Simulation summary

compound; space group; case; functional; remark; result
MnAsSe2S2; #2; -; DFT (LDA); -; magnetization M 0.36 μB/atom
ordered Ca2Au3InAl0.5Ga3.5; #121; -; DFT-r2SCAN; -; mean atomic volume 20.7 Å3/atom
RbO8; #123; neutral Rb self-interstitial (Rb_i), rubidium-rich, 36 atoms/cell; HSE06+D3(BJ); doubtful: it includes the strain energy of another functional's geometry; formation enthalpy -1.69 eV
In3Ga2P2As3; Cm; Se substituting for P (next to 2 Ga and 2 In), 1 in 6; DFT-HSE06; -; "theoretical widest gap in the density of states around E_F 0.783 eV; theoretical energy gap between occupied and unoccupied states 0.000 eV"